trigonal TaWSn₂S₈ in P3m1
functional: r2SCAN
remark: doubtful: it includes the strain energy of another functional's geometry
formation energy: -0.55 eV/atom